Calculated properties

Task: estimate the DFT-r2SCAN result for an O atom (bonded to 1 In, 1 Ga and 1 Zn; 2.97 Å from the defect) at interstitial H (charge -1; as a hydroxyl; nearest metals Zn at 2.5 Å, Zn at 2.5 Å, Ga at 2.7 Å, In at 2.9 Å and Ga at 3.0 Å) in InGaZnO4 with an amorphous structure (remark: not checked against measurements; a learned potential made the glass; it may ionize in a larger cell; metals trap two of the electrons, and in HSE06 such forms are almost never as stable as charge +1; without the cell's charged background, about 0.2 eV higher per unit of positive charge; with the core hole its sign may differ).
Answer: initial-state ΔBE(O 1s) vs. the O mean in the defect-free film -0.67 eV and initial-state chemical shift of the O 1s XPS binding energy from the same atom's defect-free value -0.24 eV